Calculated properties

B2GP-PLYP-D3(BJ)//ωB97X-D3(BJ) run on the gas-phase dissociative electron attachment e⁻ + Ga(OMe)2 → Ga(OMe) + OCH3⁻ (remark: not checked against measurements) finished: thermochemical threshold energy at 0 K = 0.07 eV
r²SCAN-D4//ωB97X-D3(BJ) run on gas-phase dissociative ionization e⁻ + Sn(allyl)2 → Sn(allyl)⁺ + allyl + 2 e⁻ (remark: not checked against measurements) finished: thermochemical threshold energy at 0 K = 8.05 eV
B2GP-PLYP-D3(BJ)//ωB97X-D3(BJ) run on the gas-phase ion-pair formation e⁻ + MoF(NH2) → Mo(NH2)⁺ + F⁻ + e⁻ (remark: not checked against measurements) finished: thermochemical threshold energy at 0 K = 8.99 eV
B2GP-PLYP-D3(BJ)//ωB97X-D3(BJ) run on electron-impact ion-pair formation from gas-phase GaH₂(OH) giving GaH(OH)⁺ and H⁻ (remark: not checked against measurements) finished: thermochemical threshold energy at 0 K = 10.00 eV
PBE0-D3(BJ)//ωB97X-D3(BJ) run on gas-phase ion-pair formation e⁻ + SnCpMe3 → SnCpMe2⁺ + CH3⁻ + e⁻ (remark: not checked against measurements) finished: thermochemical threshold energy at 0 K = 8.74 eV
B2GP-PLYP-D3(BJ)//ωB97X-D3(BJ) run on gas-phase dissociative electron attachment e⁻ + SiCl4(NHMe2) → SiCl4⁻ + HNMe2 (remark: not checked against measurements) finished: thermochemical threshold energy at 0 K = -0.46 eV
CCSD(T)//ωB97X-D3(BJ) run on reaction Mo(CO)₂(g) + e⁻ → Mo(CO)⁺(g) + CO(g) + 2e⁻ (remark: not checked against measurements; a large triples correction; a ground state's spin is unsure) finished: thermochemical threshold energy at 0 K = 8.02 eV
PBE0-D3(BJ)//ωB97X-D3(BJ) run on Fe–F bond scission on electron attachment to gas-phase FeF giving Fe⁻ and neutral F (remark: not checked against measurements; a ground state's spin is unsure) finished: thermochemical threshold energy at 0 K = 4.53 eV
PBE0-D3(BJ)//ωB97X-D3(BJ) run on production of SH⁻ plus SeCl by dissociative attachment of a free electron to vapor-phase SeCl(SH) (remark: not checked against measurements) finished: thermochemical threshold energy at 0 K = 0.25 eV
ωB97M-V//ωB97X-D3(BJ) run on gas-phase electron–NbCl₅(AsH₃) collision process yielding the NbCl₄(AsH₃)⁺ fragment ion, a neutral Cl atom and 2 free electrons (remark: not checked against measurements) finished: thermochemical threshold energy at 0 K = 10.37 eV
PBE0-D3(BJ)//ωB97X-D3(BJ) run on electron-impact ion-pair formation from gas-phase CHF₂CF₂ giving C₂HF₃⁺ and F⁻, parent molecule: 1,1,2,2-tetrafluoroethyl radical (remark: not checked against measurements) finished: thermochemical threshold energy at 0 K = 9.15 eV
r²SCAN-D4//ωB97X-D3(BJ) run on gas-phase dissociative ionization e⁻ + AlMe(OH)2 → Al(OH)2 + CH3⁺ + 2 e⁻ (remark: not checked against measurements) finished: thermochemical threshold energy at 0 K = 13.45 eV
B2GP-PLYP-D3(BJ)//ωB97X-D3(BJ) run on dissociative electron attachment to gas-phase SbClBr yielding SbBr⁻ + Cl (remark: not checked against measurements) finished: thermochemical threshold energy at 0 K = 1.61 eV
r²SCAN-D4//ωB97X-D3(BJ) run on electron-impact ion-pair formation from gas-phase HfF₂Cl₂ giving HfF₂Cl⁺ and Cl⁻ (remark: not checked against measurements) finished: thermochemical threshold energy at 0 K = 9.68 eV
ωB97M-V//ωB97X-D3(BJ) run on the gas-phase dissociative ionization e⁻ + LaMe2(OH) → LaMe(OH) + CH3⁺ + 2 e⁻ (remark: not checked against measurements) finished: thermochemical threshold energy at 0 K = 12.44 eV
r²SCAN-D4//ωB97X-D3(BJ) run on gas-phase dissociative ionization e⁻ + Si(NHtBu)2 → Si(NHtBu) + NHtBu⁺ (rearranged) + 2 e⁻ (remark: not checked against measurements) finished: thermochemical threshold energy at 0 K = 8.74 eV
CCSD(T)//ωB97X-D3(BJ) run on appearance of Br⁺ from gaseous ZrOBr under electron impact (co-products: ZrO + 2 e⁻) (remark: not checked against measurements; some of this molecule's thresholds have a large triples correction; a ground state's spin is unsure) finished: thermochemical threshold energy at 0 K = 15.75 eV
PBE0-D3(BJ)//ωB97X-D3(BJ) run on gas-phase dissociative electron attachment e⁻ + MeSO3H → CH3SO3⁻ + H, parent molecule: methanesulfonic acid (remark: not checked against measurements) finished: thermochemical threshold energy at 0 K = 0.20 eV
CCSD(T)//ωB97X-D3(BJ) run on the gas-phase ion-pair formation e⁻ + iPrOH → iPr⁺ + OH⁻ + e⁻, parent molecule: isopropanol (remark: not checked against measurements) finished: thermochemical threshold energy at 0 K = 9.66 eV
CCSD(T)//ωB97X-D3(BJ) run on gas-phase dissociative ionization e⁻ + Hdmae → (CH3)2NCH2CH2 + OH⁺ + 2 e⁻, parent molecule: 2-dimethylaminoethanol finished: thermochemical threshold energy at 0 K = 16.98 eV
r²SCAN-D4//ωB97X-D3(BJ) run on the gas-phase ion-pair formation e⁻ + ZrMeCl2 → ZrMeCl⁺ + Cl⁻ + e⁻ (remark: not checked against measurements) finished: thermochemical threshold energy at 0 K = 8.46 eV
r²SCAN-D4//ωB97X-D3(BJ) run on gas-phase dissociative ionization e⁻ + SnH(OMe) → Sn(OMe) + H⁺ + 2 e⁻ (remark: not checked against measurements) finished: thermochemical threshold energy at 0 K = 16.22 eV
CCSD(T)//ωB97X-D3(BJ) run on the gas-phase dissociative ionization e⁻ + HfCl2Br → HfClBr + Cl⁺ + 2 e⁻ (remark: not checked against measurements) finished: thermochemical threshold energy at 0 K = 18.00 eV
CCSD(T)//ωB97X-D3(BJ) run on electron-attachment-induced H₂O loss from gas-phase Ni(CO)₂(OH₂) giving Ni(CO)₂⁻ (remark: not checked against measurements; some of this molecule's thresholds have a large triples correction; spin-contaminated) finished: thermochemical threshold energy at 0 K = 0.26 eV
ωB97M-V//ωB97X-D3(BJ) run on gas-phase ion-pair formation e⁻ + ZnEt(OSiMe3) → Zn(OSiMe3)⁻ + C2H5⁺ + e⁻ (remark: not checked against measurements) finished: thermochemical threshold energy at 0 K = 9.04 eV
ωB97M-V//ωB97X-D3(BJ) run on formation of a rearranged TiH₂⁺ ion via e⁻ + TiH₃ → TiH₂⁺ + H + 2e⁻ in the gas phase (remark: not checked against measurements) finished: thermochemical threshold energy at 0 K = 9.43 eV
B2GP-PLYP-D3(BJ)//ωB97X-D3(BJ) run on gas-phase dissociative electron attachment e⁻ + Hdmap → CH2NMe2⁻ + CH3CHOH, parent molecule: 1-dimethylamino-2-propanol (remark: not checked against measurements) finished: thermochemical threshold energy at 0 K = 3.63 eV
r²SCAN-D4//ωB97X-D3(BJ) run on appearance of Cl⁺ from gaseous TaH₂Cl₃ under electron impact (co-products: TaH₂Cl₂ + 2 e⁻) (remark: not checked against measurements) finished: thermochemical threshold energy at 0 K = 17.36 eV
CCSD(T)//ωB97X-D3(BJ) run on electron-impact ion-pair formation from gas-phase NbOBr₃ giving NbBr₃⁺ and O⁻ (remark: not checked against measurements; some of this molecule's thresholds have a large triples correction) finished: thermochemical threshold energy at 0 K = 13.97 eV
B2GP-PLYP-D3(BJ)//ωB97X-D3(BJ) run on gas-phase dissociative electron attachment e⁻ + Ru(CO)4(PMe3) → Ru(CO)3(PMe3)⁻ + CO (remark: not checked against measurements) finished: thermochemical threshold energy at 0 K = 0.25 eV
B2GP-PLYP-D3(BJ)//ωB97X-D3(BJ) run on the gas-phase dissociative ionization e⁻ + CuHF → CuF⁺ + H + 2 e⁻ (remark: not checked against measurements) finished: thermochemical threshold energy at 0 K = 12.26 eV
ωB97M-V//ωB97X-D3(BJ) run on the gas-phase dissociative electron attachment e⁻ + InCl2(AsH3) → InCl(AsH3) + Cl⁻ (remark: not checked against measurements) finished: thermochemical threshold energy at 0 K = -1.51 eV